Calculated properties

[DFT (r2SCAN)] a-InGaZnO₄ (cooling rate 270 K/ps), O atom (bonded to 2 In, 1 Ga and 1 Zn at 1.85 to 2.27 Å), defect-free, quenched sample 3 (remark: such values missed their lab check; a learned potential made the glass): C_Q (e²qQ/h) of ¹⁷O = -2.15 MHz, quadrupole asymmetry parameter η = 0.07
[ωB97X-D3(BJ)] pre-reaction complex of the gas-phase silylation ScCl₃ + SiH₂Cl₂ → Sc(SiHCl₂)Cl₂ + HCl, singlet: relative entropy at 298 K and 1 bar (vs. separated reactants) = -147.3 J/(mol K), d(Sc–Cl) of the additional bond between the reactants = 2.57 angstrom, Mayer bond index of the additional Sc–Cl bond joining the two reactants = 0.40, net Hirshfeld charge on the first reactant moiety = -0.26 e